First-principles data

unsupported (100) nanosheet comprising 6 cationic layers of antipolar Pbca-Hf0.5Zr0.5O2, hkl for a 10.0 × 5.2 × 5.1 Å cell, Hf/Zr planes alternating, +2 O (peroxide) per face per 27 Å² by r²SCAN+rVV10 (remark: not checked against measurements) -> eff. coordination no., cation layer 1 from the surface, avg. of both faces 6.5, eff. coordination no., cation layer 2 from the surface, avg. of both faces 6.7, eff. coordination no., cation layer 3 from the surface, avg. of both faces 6.8